r²SCAN run on InGaZnO4 (amorphous), H atom (neighbours In at 1.85 Å (which has 4 O), In at 1.97 Å (4 O); nearest O at 2.65 and 2.74 Å) at an O vacancy holding two H (charge +2; as one H on metal and a hydroxyl; the missing O was bonded to 2 In and 1 Zn; nearest metals In at 2.0 Å, In at 2.3 Å, Zn at 2.7 Å, Ga at 3.4 Å and Ga at 3.6 Å) (remark: such values missed their lab check, which had only other elements; a learned potential made the glass; the structure isn't a minimum in HSE06) finished: quadrupole coupling C_Q of ²H = 0.045 MHz, field-gradient asymmetry η = 0.61